SrPdPb3 (I4mm, No. 107) / HSE12 / volume: 29.0 Å³ per atom
Y4Hf2As5P (Cm, No. 8), uniaxial [010] strain of +2.4%, laterally clamped / MACE-MPA-0 (machine-learned potential) / energy relative to the unstrained cell: 6.490 meV/atom / uniaxial stress, positive in tension: 3.760 GPa